Calculated properties

compound & symmetry & case & method & surface energy per unit area [J/m^2] \\
\hline
tetragonal Ti$_{2}$TaNi$_{2}$Al$_{5}$ & P4/mbm, no. 127 & (100) surface, t$_{film}$ = 8.6 Å & DFT-r2SCAN & 1.72 \\